Simulation summary

* metathesis reaction MoF5 + BH3 → MoHF4 + BH2F in the gas phase: r²SCAN-D4//ωB97X-D3(BJ) (remark: not checked against measurements) reaction enthalpy at 298 K -47.8 kJ/mol
* HfSiO4 [I41/amd], interstitial H next to interstitial H, charge -1, spin 1/2, about C2 symmetry, nucleus: Si with 2 H at 1.58 Å and 4 O at 1.70 to 1.74 Å, 1.58 Å from the atom with the most spin: DD-PBE0 on HSE06 geometries (remark: this charge is never the stable one) net spin on the atom (in its Voronoi cell) 0.056 electrons
* polar orthorhombic (Pca21) HfO2 with B on 6.25% of the cation sites and compensating vacancies on 1.56% of the O sites, stress-free, one quasi-random Hf30B2O63 cell, lowest unconstrained path found for polarization reversal in 32 formula units: HSE06 on r²SCAN+rVV10 geometries calculated band gap (at the transition state) 5.43 eV
* gallium arsenide [No. 216], recoil event initiated on the arsenic sublattice, primary knock-on atom with 4 bonds to Ga, directed along [0.32 -0.48 1], 26° from head-on with a bonded neighbor, aimed 1.1 Å wide of the Ga atom 2.2 Å ahead, 144-atom system at 0 K: r²SCAN molecular dynamics (remark: not checked against measurements; from the kinematics of one head-on collision with a free atom) minimum Xe ion energy to give the threshold recoil (for any lasting damage) 17.7 eV, minimum electron energy to give the threshold recoil (for any lasting damage) 402 keV
* vanadium carbide [No. 225], hydrogen trapped by the carbon vacancy, nearest neighbors of H: 6 V: r2SCAN (remark: run without spin, though r2SCAN would give the crystal moments) Bader charge of H -0.62 e, Bader volume of H 6.2 Å³
* *CH4 → *CH3 + *H on CHC*-precovered Rh(111), 4.0 CHC* nm⁻², A = 1.01 nm²: RPBE//rev-vdW-DF2 (remark: the surface itself rearranges; the layer rearranges into a lower form than its reference) activation barrier from the adsorbed reactant 1.18 eV, reverse activation barrier from the separately adsorbed products 0.60 eV, energy of the transition state relative to the gas-phase reactant 1.25 eV, energy of the transition state less that on the clean surface, both relative to the gas 0.22 eV
* otherwise H-covered 4H-SiC(000-1) with bilayer steps, reaction SiCl2(g) → SiCl2* (addition to dangling bonds; the Si atom bridges the two sites) at an atom of a step's edge and a top atom bonded to it (bare Si and bare C), 2.62 nm² cell: HSE06-D3(BJ)//r²SCAN+rVV10 with a ωB97M-V cluster correction (remark: not checked against measurements) reaction energy (from the separated reactants to the product) -2.37 eV
* amorphous InGaZnO4 with a low mass density of 4.75 g cm⁻³, O atom (neighbours Zn at 1.92 Å (which has 3 O), Zn at 2.02 Å (4 O), Zn at 2.11 Å (4 O), In at 2.12 Å (5 O); 3.0 Å from the defect) at an O vacancy holding one H (charge +1; as H on metal; the missing O was bonded to 1 Ga and 2 Zn; nearest metals Ga at 1.8 Å, Zn at 2.1 Å, Zn at 2.8 Å, In at 3.1 Å and Ga at 3.7 Å): r2SCAN (remark: such values missed their lab check; a learned potential made the glass) quadrupole coupling C_Q of ¹⁷O -1.66 MHz, field-gradient asymmetry η 0.68